Calculated properties

calcite-type FeBO3 | HSE06, on the structure from r2SCAN+U, of the electrons alone, at long wavelengths | optical anisotropy Δn: 0.069 | refractive index (RI): 2.103; vs experiment: refractive index 2.1 (calcite type, single crystal, at 525 nm)
Co4Nb2O9 (space group P-3c1) | r2SCAN+U (remark: without scattering by spins) | a-axis lattice thermal conductivity κ_lat at 300 K (r2SCAN+U, phonon BTE): 4.48 W/(m·K) | lattice thermal conductivity along the b axis at 300 K (BTE, r2SCAN+U): 4.48 W/(m·K) | c-axis lattice thermal conductivity at 300 K from the Boltzmann transport equation with r2SCAN+U: 4.35 W/(m·K) | largest eigenvalue of κ_lat (r2SCAN+U, phonon BTE, T = 300 K): 4.48 W/(m·K) | orientation-averaged κ_ph at 300 K with all elements monoisotopic (Boltzmann transport, r2SCAN with a Hubbard U correction): 4.45 W/(m·K)
PdBr2 (space group R-3) | r2SCAN+rVV10 | κ_L along a at 300 K (BTE, r2SCAN): 0.81 W/(m·K) | lattice thermal conductivity along the b axis at 300 K (BTE, r2SCAN): 0.81 W/(m·K) | c-axis κ_lat at 300 K from first-principles Boltzmann transport (r²SCAN): 0.73 W/(m·K) | Λ_50 at 300 K (phonon BTE, r2SCAN): 34.8 nm | direction-averaged phonon thermal conductivity of the isotopically pure crystal at 300 K from the Boltzmann transport equation with r2SCAN: 0.79 W/(m·K) | relative weight of four-phonon processes in the scattering of heat-conducting phonons at 300 K (r2SCAN Boltzmann transport): 13.0 %
Sc7B10S2 (space group P-6m2) | r2SCAN meta-GGA | 300 K resistivity of 8-nm-wide square nanowires from r2SCAN, corrected for spin-orbit interaction where applicable: 21.2 micro-ohm cm | electron Drude lifetime τ_D at T = 300 K from r2SCAN, with spin–orbit correction if any: 16.2 fs | phonon-limited resistivity at 77 K from the Ziman formula (r2SCAN, including any spin-orbit correction): 0.56 micro-ohm cm | unscreened plasma frequency (r2SCAN, spin-orbit corrected where applicable): 4.15 eV | phonon-limited TCR at 300 K: 0.526 % per K | resistivity anisotropy ρ_max/ρ_min (r2SCAN, with any spin-orbit correction): 4.83
Zn2Pt2SnO8 (space group P4_32_12) | r2SCAN meta-GGA | bulk modulus K: 128 GPa
LaGeSbO6 (space group P312) | HSE06 hybrid DFT | magnetic moment: 0.00 μB per atom
Bi2GaO5 (space group Cmc21) | r2SCAN+rVV10 | enthalpy of formation: -1.43 eV per atom
CaSnN2 (space group R-3m), carriers: electrons | PBEsol, with HSE06's band energies | relative contribution of acoustic phonons to the resistivity for conduction electrons, to the nearest 5 per cent: 5 % | HSE06 electron DOS effective mass: 0.21 m_0
NaPt2Be2 (space group I4/mmm) | r2SCAN meta-GGA | electron-phonon resistivity at 300 K: 21.4 micro-ohm cm
Ti3NbN4 (space group P6_3/mmc) | anisotropic Eliashberg theory in r2SCAN | anisotropic Eliashberg Tc with the r2SCAN functional (incl. SOC correction, if any): 17.6 K
KTlIn2Te4 (space group I422), temperature: 600, bands: hse06, carriers: electrons, doping: 19 | strained cells' stresses (r2SCAN+rVV10) | P-wave modulus (AMSET input): 46 GPa
LiZrPdIn (space group F-43m), start: r²SCAN | G₀W₀@r2SCAN | lowest direct E_g^QP (G0W0 from r2SCAN): 1.47 eV | offset of the smallest direct gap above the band gap in G0W0 starting from r2SCAN: 0.61 eV
Rb14Cu30Au15 (space group P4/mmm), wavelength: 633, thickness: 10 | r2SCAN, from the optical spectrum | free-carrier plasma energy: 3.27 eV
CuInSn2S4 (space group P2_1/c), ISPIN = 1 | r2SCAN+rVV10 | theoretical density: 4.91 g/cm^3 | cohesive energy per atom: 3.79 eV per atom
LaMg3Sb3 (space group P6_3/mmc) | HSEsol, of the electrons alone, at long wavelengths | optical anisotropy Δn: 0.088 | refractive index (RI): 3.228
MgTa3N4(10-11) surface (space group P6_3/mmc) | r2SCAN meta-GGA | specific surface energy: 2.48 J/m^2
NaW2SbO8 (space group C2) | r2SCAN+rVV10 | theoretical density: 6.75 g/cm^3 | cohesive energy per atom: 5.76 eV per atom
ordered CdSe0.5S0.5 (space group P-4m2) | r2SCAN meta-GGA | V/N: 27.1 Å³ per atom
Sc6Zr2C6NH (space group Fm-3m), spin-orbit: if heavy | r2SCAN with the coupling to phonons | linear specific heat coefficient γ_el (r2SCAN, incl. any SOC correction): 15.61 mJ/(mol K²)
Cu3Ge5P6 (space group I-43m) | r2SCAN+rVV10 | theoretical density: 4.99 g/cm^3 | decomposition energy (negative if stable): 84 meV/atom | cohesive energy per atom: 3.89 eV per atom
Ba2Zn5Ga3 (space group Amm2), spin-orbit: if heavy | linear response in r2SCAN | dimensionless e-ph coupling constant: 0.59
Pb2PoTe (space group P4/mmm) | HSE06 hybrid DFT (remark: without spin-orbit coupling) | calculated bandgap: 0.65 eV
AgInSn (space group F-43m) | r2SCAN meta-GGA | enthalpy of formation: 0.02 eV per atom
Bi12WMo3Te2O36 (space group P1) | r2SCAN meta-GGA | enthalpy of formation: -1.58 eV per atom
BeGeN2 (space group P-4m2), temperature: 300, mass of: Be, mass: 72.6 | Boltzmann equation in r2SCAN+rVV10, with Be's mass set to 72.6 | average lattice thermal conductivity at 300 K (BTE, r2SCAN) with the atomic mass of one element changed: 74.52 W/(m·K) | largest eigenvalue of κ_lat (r2SCAN, phonon BTE, T = 300 K, one element's mass altered): 81.97 W/(m·K) | lowest directional κ_L at 300 K (r2SCAN, phonon BTE, mass of one element altered): 59.61 W/(m·K) | κ_lat anisotropy ratio (max/min) at 300 K from the r2SCAN phonon BTE with mass substitution on a single element: 1.38 | κ_lat (avg., isotopically pure, 300 K, r2SCAN-BTE, mass of one element modified): 81.45 W/(m·K) | mean relative phonon linewidth at 300 K (BTE, r2SCAN, one element's mass changed): 0.60 %
Sr2AuO3 (space group C2/m), gap: HSE06, wavelength: 589, thickness: 500 | HSE06 (with r2SCAN's spin-orbit coupling added) | calculated band gap with SOC: 2.24 eV | calculated direct–fundamental bandgap difference ΔE_g with spin-orbit coupling (SOC): 0.10 eV
MnNi2Ge3 (space group Pnma) | r2SCAN meta-GGA | bulk modulus K: 117 GPa
HgZn2Be7Te10 (space group C2) | r2SCAN+rVV10 | enthalpy of formation: -0.42 eV per atom
AcZrNbO6 (space group P-31c), gap: HSE06, wavelength: 589, thickness: 500 | r2SCAN with independent particles and HSE06's gap, at 589 nm | sub-direct-gap refractive index n(589 nm): 2.05 | Δn at 589 nm (for hν < direct E_g): 0.079
Re4Al7Ge (space group P3_212) | r2SCAN meta-GGA (remark: the magnetic order is undecided) | site magnetic moment (max.): 0.12 μ_B | magnetization: 0.04 T | absolute DOS spin polarization at E_F: 3 % | lowest energy among non-FM spin configurations, referenced to FM: 1 meV per magnetic atom
NbZn2Ga (space group P4/mmm) | phonons alone in PBEsol, at 300 K | electron mean free path at 300 K: 25.3 nm
ZnBe2N2 (space group Cmc2_1) | r2SCAN meta-GGA | bulk modulus K: 81 GPa